First-principles data

GGA-PBEsol predicts that RuIr intermetallic (P4/mmm, tetragonal) has an electronic DOS in a window of about ±0.2 eV centered on the Fermi energy of 0.884 states/eV per atom and a Fermi-surface average of vF of 6.942 10⁵ m/s.
r²SCAN gives the (010) face of Fe3CoPtNi intermetallic (Amm2, orthorhombic) (7.4 Å thin film) an electronic DOS in a window of about ±0.2 eV centered on the Fermi energy of 0.858 states/eV per atom, a spin polarization around the Fermi energy of -65.99 % and a maximum local spin moment of 3.256 Bohr magnetons.
RPBE gives C54 TiSi2 (Fddd) an electronic DOS in a window of about ±0.2 eV centered on the Fermi energy of 0.371 states/eV per atom.
LDA predicts that titanium oxide (Ti2O3) (R-3c, rhombohedral) (remark: doubtful) has an electronic DOS in a window of about ±0.2 eV centered on the Fermi energy of 0.400 states/eV per atom.
GGA-PBE gives niobium carbide (NbC) (P6_3/mmc, hexagonal) an electronic DOS in a window of about ±0.2 eV centered on the Fermi energy of 0.463 states/eV per atom and a Fermi-surface average of vF of 5.814 10⁵ m/s.
r²SCAN gives the (100) face of molybdenum germanide (MoGe2) (Pnma, orthorhombic) (12.6 Å thin film) an electronic DOS in a window of about ±0.2 eV centered on the Fermi energy of 0.440 states/eV per atom.
r²SCAN gives Ag3In intermetallic (P-3m1, trigonal) an electronic DOS in a window of about ±0.2 eV centered on the Fermi energy of 0.287 states/eV per atom and a Fermi-surface average of vF of 11.41 10⁵ m/s.
GGA-PBEsol gives the (11-20) surface of WMoN2 (P3m1) (8.7 Å film) an electronic DOS in a window of about ±0.2 eV centered on the Fermi energy of 0.560 states/eV per atom.
GGA-PBEsol predicts that the (110) face of Fe2PtNi intermetallic (Pmmm, orthorhombic) (4.2 Å thin film) has an electronic DOS in a window of about ±0.2 eV centered on the Fermi energy of 1.182 states/eV per atom, a spin polarization around the Fermi energy of -63.27 % and a maximum local spin moment of 2.939 Bohr magnetons.
PW91 gives the (001) face of NiCu2 intermetallic (I4/mmm, tetragonal) (5.3 Å thin film) (remark: doubtful) an electronic DOS in a window of about ±0.2 eV centered on the Fermi energy of 0.779 states/eV per atom.
GGA-PBEsol predicts that the (110) face of titanium niobium germanide (TiNbGe4) (F222, orthorhombic) (8.7 Å thin film) has an electronic DOS in a window of about ±0.2 eV centered on the Fermi energy of 0.707 states/eV per atom.
BLYP predicts that a (001) thin film of CoCu2 intermetallic (roughly 11 angstroms thick) has an electronic DOS in a window of about ±0.2 eV centered on the Fermi energy of 0.896 states/eV per atom, a spin polarization around the Fermi energy of -62.85 % and a maximum local spin moment of 1.526 Bohr magnetons.
LDA (VWN) gives a (11-20) thin film of niobium boride (NbB2) (roughly 9 angstroms thick) an electronic DOS in a window of about ±0.2 eV centered on the Fermi energy of 0.316 states/eV per atom.
GGA-PBEsol predicts that a (010) thin film of titanium germanide (TiGe2) (~11 Å thick, outermost Ge replaced by Al) has an electronic DOS in a window of about ±0.2 eV centered on the Fermi energy of 0.696 states/eV per atom.
vdW-DF predicts that AlB2-type HfB2 (P6/mmm, hexagonal) has an electronic DOS in a window of about ±0.2 eV centered on the Fermi energy of 0.101 states/eV per atom.
GGA-PBEsol predicts that the (110) face of Nb2Cr2CN (P4mm, tetragonal) (4.3 Å thin film) has an electronic DOS in a window of about ±0.2 eV centered on the Fermi energy of 0.608 states/eV per atom.
LDA gives the (100) face of Au3In intermetallic (Pmmn, orthorhombic) (4.7 Å thin film) an electronic DOS in a window of about ±0.2 eV centered on the Fermi energy of 0.298 states/eV per atom.
rev-vdW-DF2 predicts that a sheet of SnCuO2 (Cm) (2 layers) (remark: doubtful: the k-mesh, or the interpolation on it, may be too coarse) has an electronic DOS in a window of about ±0.2 eV centered on the Fermi energy of 0.295 states/eV per atom.
GGA-PBE gives the (110) surface of Ru (Fm-3m) (6.7 Å film) an electronic DOS in a window of about ±0.2 eV centered on the Fermi energy of 1.159 states/eV per atom.
r²SCAN gives the (110) face of RuCuAl2 intermetallic (P4/mmm, tetragonal) (4.3 Å thin film) an electronic DOS in a window of about ±0.2 eV centered on the Fermi energy of 0.589 states/eV per atom.
GGA-PBE predicts that the (010) face of CoPt2Al2 intermetallic (Imm2, orthorhombic) (3.7 Å thin film) has an electronic DOS in a window of about ±0.2 eV centered on the Fermi energy of 0.739 states/eV per atom.
r²SCAN+D3(BJ) gives tin germanide (SnGe) (P-3m1, trigonal) an electronic DOS in a window of about ±0.2 eV centered on the Fermi energy of 0.191 states/eV per atom.
GGA-PBEsol gives TiWRuCu intermetallic (P4mm, tetragonal) an electronic DOS in a window of about ±0.2 eV centered on the Fermi energy of 0.704 states/eV per atom and a Fermi-surface average of vF of 3.271 10⁵ m/s.
GGA-PBEsol predicts that the (110) face of zirconium titanium nitride (ZrTiN2) (P4/mmm, tetragonal) (4.4 Å thin film) has an electronic DOS in a window of about ±0.2 eV centered on the Fermi energy of 0.525 states/eV per atom.